Relaxed structures from a DFT study of Re on Ga's site in GaN (P63mc)

They can include metastable forms, forms that only their symmetry keeps from distorting, and reference structures, such as a clean host or a free molecule. Many lattices were held, and may come from another functional. Learned potentials proposed many of the starting structures, and made any amorphous part.

A supercell with the defect (77 Ga, 78 N and 1 Re atoms, charge +1, net moment 1 μB), relaxed in HSE06:
156
Lattice="11.1438 -2.7574 5.1846 -1.592 -8.2721 10.3692 6.3679 -5.5148 -10.3692" pbc="T T T"
N 7.961 -6.44 -8.416
Ga 6.367 -7.358 -7.773
N 6.367 -7.351 -5.825
N 9.546 -7.353 -5.823
N 12.72 -7.356 -5.825
N 4.781 -4.594 -5.835
Ga 6.375 -9.189 -5.191
Ga 4.776 -6.433 -5.188
Ga 7.957 -6.432 -5.187
Ga 11.129 -6.433 -5.18
N 6.377 -9.187 -3.236
N 9.553 -9.19 -3.23
N 12.735 -9.191 -3.231
N 15.917 -9.197 -3.232
N 4.776 -6.435 -3.235
N 7.961 -6.431 -3.235
N 11.143 -6.434 -3.229
N 3.186 -3.682 -3.234
N 6.368 -3.678 -3.235
Ga 4.776 -10.076 -2.622
Ga 7.965 -10.106 -2.593
Ga 11.144 -10.111 -2.592
Ga 14.319 -10.114 -2.588
Ga 9.551 -7.352 -2.593
Ga 12.728 -7.356 -2.584
Ga 15.914 -7.362 -2.598
Ga 6.371 -7.346 -2.599
Ga 4.778 -4.598 -2.595
Ga 7.959 -4.595 -2.595
N 6.439 -12.889 -0.648
N 4.773 -10.096 -0.649
N 7.961 -10.108 -0.636
N 11.145 -10.11 -0.638
N 14.328 -10.108 -0.638
N 6.368 -7.353 -0.644
N 9.552 -7.351 -0.639
N 12.735 -7.353 -0.635
N 3.184 -7.349 -0.641
N 4.781 -4.6 -0.641
N 7.959 -4.597 -0.641
N 11.145 -4.597 -0.639
N 3.197 -1.848 -0.644
Re 4.782 -12.029 -0.149
Ga 8.029 -11.926 0.025
Ga 11.158 -11.946 0.002
Ga 14.326 -11.945 -0.005
Ga 6.388 -9.17 0.017
Ga 9.56 -9.183 0.001
Ga 12.735 -9.19 0.002
Ga 4.778 -6.434 0
Ga 7.962 -6.433 -0.002
Ga 11.144 -6.435 0.001
Ga 14.329 -6.436 -0.004
Ga 3.192 -3.689 -0.001
Ga 6.369 -3.679 -0.002
Ga 9.551 -3.685 -0.01
Ga 1.613 -0.981 0.017
N 4.776 -11.945 1.891
N 9.548 -14.705 1.953
N 7.965 -11.947 1.962
N 11.143 -11.948 1.956
N 14.32 -11.943 1.95
N 3.181 -9.19 1.959
N 6.372 -9.191 1.957
N 9.551 -9.191 1.954
N 12.733 -9.19 1.955
N 1.591 -6.435 1.957
N 4.776 -6.436 1.953
N 7.958 -6.438 1.952
N 11.143 -6.434 1.956
N 3.185 -3.678 1.952
N 6.366 -3.677 1.953
N 9.548 -3.687 1.951
Ga 6.375 -12.877 2.588
Ga 9.558 -12.87 2.601
Ga 12.732 -12.863 2.593
Ga 4.777 -10.104 2.582
Ga 7.964 -10.106 2.603
Ga 11.143 -10.108 2.594
Ga 14.325 -10.102 2.588
Ga 6.367 -7.351 2.596
Ga 9.551 -7.354 2.593
Ga 12.736 -7.353 2.59
Ga 3.185 -7.348 2.595
Ga 1.593 -4.596 2.59
Ga 4.775 -4.598 2.592
Ga 7.951 -4.604 2.587
Ga 11.143 -4.6 2.588
Ga 3.189 -1.845 2.597
Ga 6.357 -1.841 2.589
N 14.26 -15.64 4.534
N 6.364 -12.864 4.535
N 1.594 -10.112 4.549
N 4.777 -10.115 4.536
N 11.143 -10.106 4.549
N 3.187 -7.354 4.546
N 6.366 -7.356 4.548
N 9.551 -7.352 4.547
N 12.737 -7.35 4.546
N 1.595 -4.594 4.544
N 4.774 -4.597 4.545
N 7.949 -4.603 4.543
N 11.143 -4.589 4.547
N 9.551 -12.867 4.552
N 12.734 -12.863 4.55
N 7.961 -10.109 4.551
Ga 12.669 -14.683 5.209
Ga 4.775 -11.947 5.184
Ga 7.958 -11.946 5.185
Ga 11.135 -11.939 5.19
Ga 14.306 -11.925 5.203
Ga 3.187 -9.193 5.181
Ga 6.366 -9.195 5.185
Ga 9.552 -9.19 5.19
Ga 12.732 -9.188 5.186
Ga 1.601 -6.43 5.175
Ga 4.777 -6.434 5.184
Ga 7.955 -6.446 5.188
Ga 11.143 -6.444 5.186
Ga 3.184 -3.677 5.185
Ga 6.359 -3.679 5.187
Ga 9.531 -3.731 5.201
N 12.73 -14.705 7.147
N 7.959 -11.948 7.14
N 11.144 -11.947 7.144
N 3.187 -9.192 7.136
N 6.369 -9.193 7.14
N 9.552 -9.191 7.146
N 1.606 -6.429 7.135
N 4.781 -6.433 7.137
N 7.962 -6.435 7.141
N 11.143 -6.435 7.14
Ga 0.036 -7.37 7.719
Ga 9.55 -12.868 7.775
Ga 12.733 -12.864 7.785
Ga 1.602 -10.12 7.769
Ga 4.778 -10.113 7.774
Ga 7.96 -10.111 7.779
Ga 11.143 -10.109 7.782
Ga 3.198 -7.356 7.772
Ga 6.369 -7.354 7.774
Ga 9.552 -7.355 7.782
N 4.777 -10.113 9.728
N 7.962 -10.11 9.743
N 11.144 -10.109 9.746
N 3.201 -7.357 9.728
N 6.372 -7.353 9.728
N 9.554 -7.355 9.743
Ga 11.145 -11.957 10.361
Ga 3.192 -9.195 10.37
Ga 6.362 -9.188 10.359
Ga 9.553 -9.191 10.373
N 11.147 -11.96 12.321
N 6.354 -9.186 12.318
N 9.552 -9.195 12.373
Ga 7.924 -10.127 12.906
